First-principles data

When Mg2AlC in R-3m is calculated with G0W0@r²SCAN, the G0W0 quasiparticle lifetime of electrons 2 eV above the Fermi level is 7.2 fs, the hot-electron inelastic mean free path at 2 eV calculated with G0W0 is 5.5 nm, the hot-electron inelastic mean free path at 5 eV calculated with G0W0 is 1.7 nm, the τh at 2 eV (G₀W₀) is 9.4 fs and the hole IMFP at 2 eV (G0W0) is 5.2 nm.
We ran r²SCAN on Al1 Ge1 O6 Si1 Tl1 in I41/a, tetragonal (temperature: 300) and found that its maximum directional lattice thermal conductivity at 300 K from the Boltzmann transport equation with r2SCAN is 1.04 W/(m·K), its isotopically pure average lattice thermal conductivity at 300 K (r2SCAN, BTE) is 0.99 W/(m·K), its four-phonon scattering rate of heat-carrying phonons normalized to their total rate at 300 K (Boltzmann equation, r2SCAN functional) is 23.8 %, its mean free path above which phonons carry half of the heat at 300 K (Boltzmann transport, r²SCAN) is 1.0 nm, its lattice thermal conductivity along the a axis at 300 K from the Boltzmann transport equation with r2SCAN is 0.96 W/(m·K) and its b-axis lattice thermal conductivity at 300 K from the Boltzmann transport equation with r2SCAN is 0.96 W/(m·K).
We ran r²SCAN+rVV10 on Ca1 Sn4 Te5 in I4/mmm, tetragonal and found that its ΔEf is -0.6 eV/atom.
We ran HSE on Cu1 O6 Y3 in P-1, triclinic (temperature: 600) and found that its κL along c at 600 K (HSE06, phonon BTE) is 3.10 W/(m·K).
When silver plumbite (Ag2PbO2) in C2/c, monoclinic (temperature: 300, mass of: Ag, mass: 300.0) is calculated with Boltzmann equation in r²SCAN, with Ag's mass set to 300, the coherence fraction κC/(κP + κC) at 300 K from r2SCAN BTE calculations with one element's mass modified is 7.66 %, the Γ_4ph/Γ_total of heat-carrying phonons at 300 K (r2SCAN, BTE, mass of one element changed) is 23.7 %, the mean free path above which phonons carry half of the heat at 300 K (Boltzmann transport equation, r²SCAN, altered mass for one element) is 8.2 nm, the lattice thermal conductivity along the a axis at 300 K from the Boltzmann transport equation in r2SCAN with the atomic mass of one element changed is 2.01 W/(m·K), the κL along b at 300 K (r2SCAN, phonon BTE, modified mass for one element) is 1.14 W/(m·K) and the lattice thermal conductivity along the c axis at 300 K (BTE, r2SCAN, one element's mass modified) is 1.87 W/(m·K).
When Mn2Al3 in I4/mmm is calculated with r²SCAN, the magnetic moment is 0.0 μB per atom.
We ran r²SCAN+rVV10 on the (11-20) surface plane of Bi2 In1 in P-3m1, trigonal and found that its specific surface energy is 0.5 J m-2.
When Ag6 Ge4 P12 S1 Si6 in I-43m, cubic (temperature: 900, bands: hse06, carriers: holes, doping: 19) is calculated with perturbation theory (r²SCAN), the electronic dielectric constant supplied to AMSET is 13.5.
We ran r²SCAN with the gap of HSE06, with independent particles on Ca1 O4 Sb2 in C2/m, monoclinic and found that its film k at 193 nm is 1.05 and its film RI at 193 nm is 2.20.
When Cd4In6Sb12Te in I-43m (temperature: 300, bands: hse06, carriers: electrons, doping: 19) is calculated with r²SCAN's bands fitted to HSE06's (with spin-orbit coupling), the SOC-included HSE06 gap of the input bands is 1.30 eV.
We ran GGA-PBEsol on Al1 Be1 N1 O3 Si1 in P21/m, monoclinic and found that its volume is 10 Å^3/atom.
When Cu2MoO4 in P4/nbm is calculated with r²SCAN+U, the magnetic moment is 0.0 μB per atom.
When the (011) surface plane of As3 Au1 Ga1 Li3 Zn1 in C2221, orthorhombic is calculated with r²SCAN, the specific surface energy is 0.5 J m-2.
We ran r²SCAN+U on Nb3 O20 V5 in P1, triclinic and found that its ε_inf is 4.96, its frequency of the lowest-lying optical mode is 46 cm-1, its highest Γ-point phonon frequency including LO–TO splitting is 1044 cm-1, its greatest of the three principal refractive indices is 2.28 and its largest principal value of Z*(V) is 9.80 e.
We ran r²SCAN+U on copper niobate (CuNb2O6) in I222, orthorhombic and found that its magnetic moment is 0.0 μB per atom.
When potassium calcium iodide (KCaI3) in R3c, rhombohedral is calculated with r²SCAN, the volume is 44 Å^3/atom.